{"compound": "an intermediate of the gas-phase ligand exchange Ni(Me-amd)2 + AlH3 → NiH(Me-amd) + AlH2(Me-amd)", "system": "singlet, with both the old and the new bonds; Me-amd: N,N'-dimethylacetamidinate", "method": "ωB97X-D3(BJ)", "remark": "spin-contaminated", "Al-N distance (bond that the reaction forms) [Å]": 1.89, "Al-N Mayer bond order (bond that the reaction forms)": 0.76}